Computed values

F_O defect in amorphous InGaZnO4 with a low mass density of 4.75 g cm⁻³ / HSE06 (relaxed in HSE06) (remark: a learned potential made the glass; not checked against measurements; the sites that gave a value needn't be typical) / standard deviation over sites of the reaction energy for filling the O vacancy from ½F2 (charge +2 when empty, +1 when filled, Fermi level at the CBM) 0.47 eV